Simulation summary

- amorphous indium gallium oxide with an atomic In:Ga ratio of 1:2, O atom (bonded to 3 Ga; 2.05 Å from the defect) at interstitial H (charge +1; as a hydroxyl; nearest metals Ga at 2.5 Å, In at 2.6 Å, Ga at 2.7 Å, Ga at 2.8 Å and In at 3.2 Å): r2SCAN (remark: such values missed their lab check; a learned potential made the glass) quadrupole coupling C_Q of ¹⁷O 5.50 MHz, field-gradient asymmetry η 0.52
- bare, unpassivated NiSi(010) (space group No. 62, Pnma setting, b shortest), Si atom (bonded to 2 H, and to 2 Ni and Si of the surface) of intact adsorbed SiH2, adsorbed at a surface density of 0.89 × 10¹⁴ per cm²: r²SCAN ΔSCF on r²SCAN+rVV10 geometries (remark: its lab check passed, but had no case like this; the thin slab distorts; the surface is metastable, as it has a lower form; at best metastable, as a reacted form is lower; a bond of the surface opens) core-level Si 2p3/2 binding energy (from the Fermi level, calibrated to one measured line) 99.28 eV, core-level Si 2p3/2 binding-energy shift (relative to the substrate's own line) -0.28 eV, initial-state part of the Si 2p3/2 shift (relative to the substrate's own line) -0.57 eV, final-state (screening) part of the Si 2p3/2 shift (relative to the substrate's own line) 0.29 eV
- orthorhombic antimony trisulfide, zirconium on the antimony site, 4c Wyckoff site, 5-fold coordinated by sulfur at 2.70 Å on average, optimal growth conditions for incorporation, zirconium and antimony chemical potentials of -4.34 and 0 eV relative to the pure elements: r²SCAN+rVV10 with HSE06 band edges (remark: a lower state may be missing; not checked against measurements) formation energy with Fermi level at valence band top (charge +1) -0.40 eV, formation energy with Fermi level at valence band top (charge 0) 1.13 eV, formation energy with Fermi level at valence band top (charge -1) 2.40 eV, formation energy with Fermi level in mid gap 0.52 eV
- NH2 on Cp-precovered Mo(321) (2.4 Cp/nm²), surface cell area 1.67 nm²: rev-vdW-DF2 (remark: this method missed its lab check on clean surfaces; the layer rearranges into a lower form than its reference; the clean surface's cell may differ in width) change in adsorption energy from the clean surface (positive if weaker) 0.33 eV